DFT results

| Compound | Symmetry | Method | DMFT luminous transmittance of a 10 nm thick metallic film [%] | Calculated paramagnetic-state gap in the dynamical mean-field theory calculation of optical properties [eV] | Ratio of DMFT to DFT optical spectral weight up to 0.5 eV [%] | DMFT-calculated linear absorption coefficient for 5000 nm light [per μm] | Reflectivity at 5000 nm (DMFT) [%] | DMFT solar absorptance of a flat surface [%] |
|---|---|---|---|---|---|---|---|---|
| FeCoSi₂ | #146 | r²SCAN+DMFT at 600 K with a fixed double counting | 28 | 0.0 | 87 | 15.3 | 72 | 55 |
| Mn₅Fe₃Si₁₆ | #8 | r²SCAN+DMFT at 600 K with a fixed double counting | 23 | 0.0 | 62 | 13.6 | 69 | 54 |
| Co₂Al₃ | #139 | r²SCAN+DMFT at 600 K with a fixed double counting | 27 | 0.0 | 81 | 31.5 | 87 | 50 |
| Co₄GeB | #62 | r²SCAN+DMFT at 600 K with a fixed double counting | 29 | 0.0 | 89 | 31.3 | 86 | 43 |